DFT results

r²SCAN predicts that a neutral C vacancy defect (Va_C) in V6CS2 (C2/m, no. 12) (C-rich) has a defect formation energy (no ionic relaxation) of 2.20 eV and a change in net magnetisation of 0.0 μB.
r²SCAN predicts that a neutral O vacancy defect (Vac_O) in stillwellite-type barium borophosphate (O-rich growth conditions, 6c site at fractional coordinates (0.14, 0.57, 0.3)) has a defect formation energy (no ionic relaxation) of 5.00 eV and a change in net magnetisation of 0.0 μB.
r²SCAN+rVV10 predicts that a neutral Se vacancy in CuIn2PSe2 (I-4m2) (Se-rich) has a defect formation energy (no ionic relaxation) of 3.59 eV and a change in net magnetisation of 0.0 μB.
r²SCAN gives a neutral Rh vacancy defect (Vac_Rh) in Rh3Bi2S2 (C2/m, no. 12) (Wyckoff site 4g, x = 0, y = 0.23, z = 0, rhodium-rich environment) a defect formation energy (no ionic relaxation) of 1.19 eV and a change in net magnetisation of 0.0 μB.
r²SCAN+rVV10 predicts that a neutral Se vacancy defect (Vac_Se) in 2H-molybdenum diselenide (Se-rich) has a defect formation energy (no ionic relaxation) of 3.27 eV and a change in net magnetisation of 0.0 μB.
r²SCAN predicts that a neutral Nb vacancy defect (Vac_Nb) in monoclinic aluminium niobate (Nb-rich) has a defect formation energy (no ionic relaxation) of 17.95 eV and a change in net magnetisation of 1 μB.
r²SCAN gives a neutral Co vacancy in ScCo (Pm-3m) (Co-rich) a defect formation energy (no ionic relaxation) of 1.42 eV and a change in net magnetisation of 1.9 μB.
r²SCAN gives a neutral Ge vacancy in BaMg2Ge2 (I4/mmm) (Ge-rich) a defect formation energy (no ionic relaxation) of 1.77 eV.
r²SCAN predicts that a neutral P vacancy defect (Vac_P) in CuInO(PO4) (Pnma, no. 62) (P-rich) has a defect formation energy (no ionic relaxation) of 16.10 eV and a change in net magnetisation of 3 μB.
r²SCAN+rVV10 predicts that a neutral N vacancy defect (Vac_N) in C14H20N2NaO2P (Cc, no. 9) (lattice site 4a (0.45 0.53 0.14), μ_N at the N-rich limit) has a defect formation energy (no ionic relaxation) of 4.03 eV and a change in net magnetisation of 1 μB.
r²SCAN predicts that a neutral Ag vacancy defect (Vac_Ag) in Ag2Cr2TiSe6 (P-31m, no. 162) (Ag-rich) has a defect formation energy (no ionic relaxation) of 0.04 eV.
r²SCAN gives a neutral Zn vacancy in Zn2SeS (P3m1) (site 1b at 1/3 2/3 0.48, Zn-rich) a defect formation energy (no ionic relaxation) of 3.98 eV and a change in net magnetisation of 0.0 μB.
r²SCAN gives a neutral Sr vacancy defect (Vac_Sr) in Sr6YAl(BO3)6 (R-3, no. 148) (Sr-rich) a defect formation energy (no ionic relaxation) of 11.04 eV and a change in net magnetisation of 2 μB.
r²SCAN predicts that a neutral Fe vacancy in Fe5Ga (Cmmm) (site 2a at 0 0 0, Fe-rich) has a defect formation energy (no ionic relaxation) of 1.23 eV and a change in net magnetisation of -2.9 μB.
r²SCAN gives a neutral Zn vacancy in ErZn11Al (C2/m) (site 2d at 0 0.5 0.5, Zn-rich) a defect formation energy (no ionic relaxation) of 0.72 eV.
r²SCAN gives a neutral O vacancy defect (Vac_O) in monoclinic zinc tungstate (Wyckoff site 4g, x = 0.28, y = 0.39, z = 0.06, oxygen-rich environment) a defect formation energy (no ionic relaxation) of 5.48 eV and a change in net magnetisation of 0.0 μB.
r²SCAN gives a neutral La vacancy defect (Vac_La) in LaMn2Ge2 (I4/mmm, no. 139) (La-rich) a defect formation energy (no ionic relaxation) of 4.15 eV and a change in net magnetisation of 0.0 μB.
r²SCAN predicts that a neutral single vacancy (Vac_Ba) in barium metal-I (Ba-rich) has a defect formation energy (no ionic relaxation) of 1.27 eV.
r²SCAN predicts that a neutral Mn vacancy defect (Vac_Mn) in TaWMn4 (P-3m1, no. 164) (Wyckoff 6i, x = 0.17, y = 0.83, z = 0.75, manganese-rich growth) has a defect formation energy (no ionic relaxation) of 2.48 eV and a change in net magnetisation of 3 μB.
r²SCAN predicts that a neutral Ni vacancy in Nb7Ni6 (R-3m) (Ni-rich) has a defect formation energy (no ionic relaxation) of 2.61 eV and a change in net magnetisation of -2.3 μB.
r²SCAN predicts that a neutral P vacancy defect (Vac_P) in MgCuP (Pnma, no. 62) (P-rich) has a defect formation energy (no ionic relaxation) of 3.03 eV and a change in net magnetisation of 1 μB.
r²SCAN predicts that a neutral S vacancy defect (Vac_S) in PdS2O7 (palladium(II) disulfate) (P21/c, no. 14) (Wyckoff position 4e at (0.28, 0.69, 0.58), S-rich limit) has a defect formation energy (no ionic relaxation) of 12.42 eV and a change in net magnetisation of 0.0 μB.
r²SCAN+rVV10 predicts that a neutral O vacancy defect (Vac_O) in alpha-iodic acid (lattice site 4a (0.07 0.97 0.26), μ_O at the O-rich limit) has a defect formation energy (no ionic relaxation) of 2.02 eV and a change in net magnetisation of 0.0 μB.
r²SCAN predicts that a neutral C vacancy defect (Va_C) in V2RhC (P63/mmc, no. 194) (C-rich) has a defect formation energy (no ionic relaxation) of 2.33 eV.